Calculated properties

Task: estimate the DFT (r2SCAN) result for RbCdF3 (Pm-3m, cubic).
Answer: electronic part of the relative permittivity (εel) 2.31

Q: What does DFT (r2SCAN) give for UO2(SO4) (I-43d, cubic)?
A: The total (electronic + ionic) dielectric constant is 6.9.

Q: What does DFT (r2SCAN) give for KPdGe (P4/nmm)?
A: The formation energy per atom is -0.38 eV per atom.

Q: What does DFT (r2SCAN) give for CrSiAs (C2/m, monoclinic)?
A: The calculated Eg is 0.00 eV.

Q: What does DFT (r2SCAN) give for quaternary Heusler MnFeCoSi?
A: The rigidity modulus is 132.5 GPa and the Young modulus is 335 GPa.

Task: estimate the DFT (r2SCAN) result for LiPt2Be (P-6m2, hexagonal).
Answer: V/N 13.0 Å³ per atom

Q: What does DFT (r2SCAN) give for BaMgAs2O7 (P-1, triclinic)?
A: The calculated minimum direct band gap is 4.34 eV.

Q: What does a learned potential, which relaxed it where DFT didn't give for Zr5Ru (C2/m, monoclinic)?
A: The equilibrium volume predicted by a machine-learned interatomic potential is 20.85 Å³ per atom, the formation energy ΔEf predicted by a machine-learned interatomic potential (MLIP) for its own relaxed structure is -0.191 eV per atom and the energy above the convex hull after relaxation with a machine-learned potential alone is 45 meV per atom.

Task: estimate the PBEsol against the same mixture result for Li5NdB16O28 (P1) (compare: mixture).
Answer: formation energy with respect to competing phases (PBEsol) 35 meV per atom

Q: What does DFT (r2SCAN) give for Ba3ZnMoO7 (Cmcm, orthorhombic)?
A: The calculated EP at the smallest direct gap is 0.00 eV.

Q: What does hybrid DFT (HSE06) give for NaMn2SbSe (P4mm, tetragonal)?
A: The calculated minimum direct band gap is 1.83 eV.

Q: What does DFT (r2SCAN) give for URuB4 (Cmmm)?
A: The largest local moment is 1.53 μB, the spontaneous magnetization is 0.00 T, the absolute DOS spin polarization at EF is 0.0 % and the energy of the lowest non-ferromagnetic order relative to the ferromagnetic state is -5 meV per magnetic atom.